wurtzite-structure AlN containing 12.5 at.% zinc and 12.5 at.% germanium relative to total cations, stress-free, one quasi-random Al36Zn6Ge6N48 cell, uniform polarization reversal through the layered hexagonal structure by DFT (PBEsol) (remark: not checked against measurements) -> polarization reversal barrier 263.6 meV per formula unit, energy of the polarization-reversed state with respect to the starting state, for a fixed dopant arrangement -3.3 meV per formula unit, Psp (half the switching charge along c) 134.9 μC/cm²
HfSiO4 (space group I41/amd), Sb on Hf's site, charge 0, spin 1/2, about D2d symmetry, nucleus: O with 1 Si at 1.62 Å, 1 Hf at 2.11 Å and 1 Sb at 2.31 Å, 2.31 Å from the atom with the most spin, mean of 4 alike by r²SCAN on HSE06 geometries (remark: this charge is never the stable one; in a test radical the isotropic part was over 25% off the all-electron value) -> ¹⁷O Fermi contact term -24.1 MHz, ¹⁷O anisotropic hfi parameter (A∥ − a)/2 -8.98 MHz
bare Ag(111), band of the symmetric N-C stretch of CH3 bonded to N (one mode per cell) at the reacting site after the step SiMe3(NMe2) → SiMe3* + NMe2*, 1.2 nm² cell by rev-vdW-DF2 (remark: the product may have lower forms) -> average length of the stretching bonds 1.461 Å
hydroxyl-covered anatase TiO2(001) with a terminal OH density of 4.7 × 10¹⁴ cm⁻², surface Ti atom (bonded to 5 O, and to F of the adsorbate; 1.6 Å below the adsorbate-free surface's top heavy atom; one of 2 alike) beside intact adsorbed ClF3, coverage 0.78 per nm² by PBEsol ΔSCF on r²SCAN+rVV10 geometries (remark: its lab check passed, but had no case like this; the real surface's full reconstruction is left out; partly dissociated, with a bond stretched by over 18%; its calibration, in a metal, may not carry over; less sure for a transition metal in a compound) -> binding energy Eb of the titanium 2p3/2 level with respect to the vacuum level of the surface without adsorbates (calibrated to one measured line) 463.15 eV
isolated Sb adatom on Al(111) at an A step (square microfacet) by r²SCAN+rVV10 (remark: this method missed its lab check on barriers) -> diffusion barrier for hops on the terrace above the step 0.213 eV, diffusion barrier for hopping along the lower step edge 0.405 eV, step-edge crossing barrier for a downward hop, referenced to the adatom at the upper edge 0.512 eV, Ehrlich–Schwoebel barrier for hopping (step-descent saddle energy minus terrace saddle energy) 0.266 eV, step-edge exchange barrier for downward transport, referenced to the adatom at the upper edge 0.502 eV, Ehrlich-Schwoebel (ES) barrier, exchange mechanism, as descent saddle minus terrace saddle 0.256 eV
InAl3P4 (space group P-43m), Cd on In's site, an ordered alloy, with the pure elements as reservoirs by r²SCAN with HSE06 band edges (remark: not checked against measurements) -> E_form (EF at midgap) 0.83 eV, q minimizing the formation energy E_f(q) at EF = Eg/2 above the VBM -1 e
interstitial H near the interface of SiO2 on 4H-SiC(11-20), 2.2 Å into the amorphous SiO2 from interface 1, bonded to 1 O at charge +1, bonded to 1 O at charge -1 by DFT (r2SCAN) (remark: one site in one model; includes a wider rearrangement of the stack; the defect moves or rebonds away from this site; the H stays a proton, with its electrons on the stack's own atoms; its depth differs with its charge; the same calculation in HSE06 missed its lab check) -> (+1/-1) charge transition level above the VBM of 4H-SiC 2.45 eV
InAs (F-43m) with Sc on 1.56% of the In sites (2.8×10²⁰ cm⁻³), periodic array of neutral dopants, at the undoped r2SCAN+rVV10 lattice, no spin-orbit coupling by TASK on r²SCAN geometries (remark: not checked against measurements) -> ΔE_VBM (doped minus undoped, host cores aligned) -0.033 eV, unfolded weight at the valence band edge Ev 97 %, Sc contribution to the valence band maximum 1.1 %, ΔE_CBM (doped minus undoped, host cores aligned) 0.052 eV, unfolded weight at the conduction band edge Ec 97 %, scandium character of the conduction band edge 0.2 %
shorted parallel-plate capacitor made of (0001)-oriented WZ Al0.67Sc0.33N and (111)-oriented, titanium-terminated TiN electrodes, 8 cation planes thick, ordered alloy with zigzag chains of the rarer cation, rock-salt TiN strained to fit the film, abrupt single-domain model, polarized from bottom to top, with one added H atom in the layer of cation plane 6 from the bottom, one per 55 Å², neutral cell by RPBE on r²SCAN+rVV10 geometries (remark: not checked against measurements; the electrode is strained by up to 5.6%) -> formation energy of the inserted hydrogen atom relative to H2 at 0 K, uncorrected 1.25 eV
amorphous oxide of In and Zn in the atomic ratio 2:1, In atom (bonded to 4 O; to 5 O without the defect; 3.18 Å from the defect) at interstitial H (charge -1; as a hydroxyl; nearest metals Zn at 2.4 Å, In at 2.5 Å, Zn at 2.6 Å, In at 2.8 Å and In at 3.1 Å) by LAK on r²SCAN geometries (remark: such values missed their lab check, which had only other elements; a learned potential made the glass; metals trap two of the electrons, and in HSE06 such forms are almost never as stable as charge +1; includes a lasting rearrangement of the glass) -> indium-115 quadrupolar coupling C_Q -191 MHz
gas-phase proton-transfer reaction SiH2I2 + PH3 → PH2SiH2I + HI by r²SCAN-D4//ωB97X-D3(BJ) -> ΔH_rxn at 298 K 51.5 kJ mol⁻¹
wurtzite AlN (space group P63mc), Ru on Al's site, charge -2, 3 unpaired electrons, no free-carrier scattering, 1e20 defects/cm³ by HSE06 (partly with r²SCAN force constants) + T-matrix and Boltzmann transport (remark: the same calculation in r2SCAN missed its lab check on dopants that give free carriers; the defect's scattering is probably a little low; leaves out scattering by the defect's spin or reorientation) -> 300 K lattice thermal conductivity k⊥c 110 W m⁻¹ K⁻¹, lattice contribution to the thermal conductivity in the c direction at room temperature 111 W m⁻¹ K⁻¹
ZrO2:(V,N) in the polar Pca2₁ phase, 6.25% cation-site V and 3.12% anion-site N, stress-free, one quasi-random Zr30V2O62N2 cell by r²SCAN+rVV10 -> Born effective charge Z* of V (average) 4.75 e, Born effective charge Z* of Zr (average) 5.41 e, Born effective charge Z* of O (average) -2.70 e, Born effective charge Z* of N (average) -2.31 e
fluorite CaF2, Li_Ca-V_Ca complex, in the lowest form on its migration path by hybrid DFT (HSE06) (remark: the pair may not be bound; not checked against measurements) -> min eig(Pij), elastic dipole tensor, q = -3, EF − E_VBM = 0 (positive for expansion) 13.3 eV, intermediate principal value of the elastic dipole tensor (positive = expansive) for charge state -3, Fermi level at the VBM 13.3 eV, P_max(q = -3, EF = E_VBM), largest eigenvalue of the elastic dipole tensor (positive = expansion) 14.0 eV
bixbyite O3Y2, Ca_Y-V_O complex, charge 0, spin 1/2, on the Y site with 6 O at a mean 2.28 Å, about C1 symmetry, nucleus: Y with 5 O at 2.17 to 2.31 Å, 3.71 Å from the atom with the most spin by DD-PBE0 on HSE06 geometries -> Voronoi spin population of the atom 0.131 electrons
the reaction HCOOH* → HCO* + OH* on Mo(110) precovered with 10.7 O per nm², 1.12 nm² cell by RPBE//rev-vdW-DF2 (remark: the layer rearranges into a lower form than its reference; the layer has a lower arrangement that the search missed; the barrier may be far too high, as the path may not begin at the reactant's lowest pose; counts from the reactant's rearranged layer; the top may be too high, as its layer is in a higher form than the reactant's) -> energy barrier for the surface reaction from the adsorbed initial state 0.69 eV
bimolecular gas-phase exchange SiHBr3 + BH3 → SiH2Br2 + BH2Br by ωB97X-D3(BJ) -> S(TS) − S(separated reactants) at 298 K and 1 bar on the singlet spin surface -146.7 J/(mol K), zero-point energy of the singlet transition state relative to the separated reactants 13.3 kJ mol⁻¹
Ag/GaAs(110) (single adatom, bare surface) by transition-state theory on r²SCAN+rVV10 (remark: this method missed its lab check on barriers; a lower route may have been missed; the prefactor is assumed, and may be tenfold off) -> single-path hopping rate in the most favourable direction at 25 °C 2.1e+08 s⁻¹, single-path hopping rate in the most favourable direction at 100 °C 1.2e+09 s⁻¹, single-path hopping rate in the most favourable direction at 250 °C 8.9e+09 s⁻¹, single-path hopping rate in the most favourable direction at 400 °C 2.7e+10 s⁻¹
gas-phase protolysis Pt(CH3)3Cp + N2H4 → Pt(NH2NH)(CH3)3 + CpH by transition-state theory with Eckart tunneling on ωB97M-V//ωB97X-D3(BJ) (remark: this method missed its lab check on rates) -> decadic logarithm of the reaction rate constant in cm³ per molecule per second at 100 °C in the high-pressure limit -29.9, decadic logarithm of the reaction rate constant in cm³ per molecule per second at 200 °C in the high-pressure limit -26.9, decadic logarithm of the reaction rate constant in cm³ per molecule per second at 300 °C in the high-pressure limit -24.8, decadic logarithm of the reaction rate constant in cm³ per molecule per second at 400 °C in the high-pressure limit -23.4
the reaction Rh(C2H4)2(Cp)* → Rh(cyclo[CCHCHCHCH])(C2H4)2* + H* on Rh(100) by harmonic transition-state theory on rev-vdW-DF2 (remark: this method missed its lab check on barriers; an adsorbate's ring lies on the surface, and has nearly left its metal; the barrier may be far too high, as the path may not begin at the reactant's lowest pose) -> log10 of the forward rate constant in s⁻¹ at 200 °C 9.4, log10 of the forward rate constant in s⁻¹ at 300 °C 9.9, log10 of the forward rate constant in s⁻¹ at 400 °C 10.3, log10(k_rev/s⁻¹) at 300 °C, per site at unit coverages 3.2
cubic Ge (space group Fd-3m), interstitial C at the perfect screw dislocation, Burgers vector 1/2⟨110⟩, line along ⟨110⟩, core structure: glide set, reconstructed with a double period, one defect per 16.1 Å of line by dielectric-dependent r²SCAN hybrid on r²SCAN geometries (remark: the same calculation in r2SCAN missed its lab check in Si; an electronic state is unsure) -> defect–dislocation binding energy for q = 0, positive for attraction 2.32 eV
monoclinic HfO2 (space group P21/c), N_O-Li_i complex, charge 0, on the O site with 4 Hf at 2.14 to 2.25 Å, atom: N with 1 Li at 2.09 Å, 4 Hf at 2.14 to 2.22 Å and 3 O at 2.61 to 2.68 Å, part of the defect by r²SCAN ΔSCF (remark: such values missed their lab check) -> N 1s core-level shift with respect to N_O in the -1 charge state 0.36 eV, initial-state component of the N 1s XPS chemical shift, referenced to nitrogen substituting for oxygen in the -1 charge state 0.39 eV, core-hole screening contribution to the N 1s binding-energy shift with respect to substitutional N_O with charge -1 -0.03 eV
(0001)-oriented β-Si3N4 covered by OH and NH species at respective areal densities of 6.0 and 6.0 per nm², etch step (*N)2(*NH)Si(OH) + HF(g) + NH3(g) → (*N)(*NH)SiF(OH) + *NH + NH3(g) (HF breaking the Si-N back bond (to *N), with NH3 as the proton's relay), 1.50 nm² cell by HSE06-D3(BJ)//r²SCAN+rVV10 with a CCSD(T) cluster correction (remark: not checked against measurements; a proton is already shared or passed in the adsorbed state; the surface is metastable, as it has a lower form) -> energy change on co-adsorbing the two unreacted molecules (negative means bound) -1.22 eV
amorphous Ga-Zn oxide (Ga:Zn = 5:1), O atom (neighbours Ga at 1.82 Å (which has 4 O), Ga at 1.88 Å (4 O), Zn at 1.99 Å (4 O)), defect-free, quenched sample 3, 1 eV broadening, energy scale calibrated to ZnO's measured peak by LAK with a full core hole on r²SCAN geometries (remark: such values missed their lab check; a learned potential made the glass) -> rising-edge energy at 0.25 Mb in the O K-edge absorption spectrum 532.71 eV, O K-edge XAS intensity-weighted average energy (IWAE, 528–548 eV) 538.66 eV, oxygen K-edge absorption peak energy (1st of 4 peaks) 534.3 eV, O K-edge absorption peak energy (2nd of 4 peaks) 537.1 eV, photon energy at the 3rd of 4 O K-edge absorption maxima 543.6 eV, photon energy of the 4th of 4 absorption maxima at the oxygen K edge 546.2 eV
amorphous indium gallium zinc oxide with an atomic ratio of In:Ga:Zn = 5:1:6, Zn atom (bonded to 4 O; 3.70 Å from the defect) at an O vacancy (charge +2; the missing O was bonded to 2 In and 1 Ga; nearest metals Ga at 1.8 Å, In at 2.4 Å, In at 2.6 Å, Zn at 3.2 Å and In at 3.5 Å) by HSE06 on r²SCAN geometries (remark: such values missed their lab check; a learned potential made the glass) -> ⁶⁷Zn quadrupole coupling constant (C_Q) 20.3 MHz
TaAl3 (space group I4/mmm), D022 structure, in compression along [110], other stresses relaxed by DFT (r2SCAN) (remark: past the first instability in r2SCAN) -> lowest normal-mode frequency of a small supercell at 14% compression strain (center-of-mass translations omitted, negative for an unstable mode) -2.16 THz, lowest normal-mode frequency of a small supercell at 16% compression strain (center-of-mass translations omitted, negative for an unstable mode) -3.96 THz, lowest normal-mode frequency of a small supercell at 18% compression strain (center-of-mass translations omitted, negative for an unstable mode) -5.36 THz, lowest normal-mode frequency of a small supercell at 20% compression strain (center-of-mass translations omitted, negative for an unstable mode) -6.70 THz, lowest normal-mode frequency of a small supercell at 30% compression strain (center-of-mass translations omitted, negative for an unstable mode) -13.86 THz
formation of SiH3(ONH2) and H2 from NH2OH and SiH4 in aqueous solution, undissociated molecules at 1 mol/L in pure water, no explicit solvent by LC-ωPBE-D3(BJ)/SMD//B3LYP-D4 (remark: checked against only a few measurements) -> free-energy change ΔG from reactants to products at 25 °C -39.9 kJ mol⁻¹
cubic HfN (space group Fm-3m), vacancy-assisted In migration, on N's site, paired with a vacancy of N by DFT (r2SCAN) (remark: not checked against measurements; activation energies built on it missed their lab check) -> activation energy for migration in three dimensions 3.12 eV, highest saddle-point energy for solute jumps, relative to the most stable solute–vacancy pair 2.59 eV
tetragonal Al3Os2 (space group I4/mmm), free-standing 1.42 nm thick (001) film, 10 atomic layers, both faces Al-terminated and cut 1.26 Å above the next Os layer by DFT (r2SCAN) -> optimized spacing between layers 1 and 2, counted from the top surface 1.163 Å, optimized spacing between layers 2 and 3, counted from the top surface 1.557 Å, optimized spacing between layers 3 and 4, counted from the top surface 1.488 Å
F on O's site in amorphous InGaZnO4 of low density (5.53 g/cm³), at an O site originally bonded to Ga at 1.90 Å, Zn at 2.02 Å, In at 2.11 Å, Zn at 2.12 Å by HSE06 (relaxed in HSE06) (remark: a learned potential made the glass; not checked against measurements; one site in one model; it settled at another place or with other bonds) -> Fermi level, counted upwards from the conduction band minimum, at which the ion takes two electrons and parts into a neutral O vacancy and a distant ion (charge +1) 0.35 eV
the reaction SiI2OH* → SiIOH* + I* on Si-terminated Mo5Si3(110) by optB88-vdW//rev-vdW-DF2 (remark: not checked against measurements) -> reaction energy with each species adsorbed separately -0.86 eV
BN (space group F-43m), O on N's site next to a vacancy of B, charge -1, spin 1/2, about Cs symmetry, nucleus: B with 4 N at 1.47 to 1.59 Å, 3.06 Å from the atom with the most spin, mean of 2 alike by r²SCAN on HSE06 geometries -> ¹¹B quadrupolar coupling constant CQ -1.30 MHz, Voronoi spin population of the atom -0.003 electrons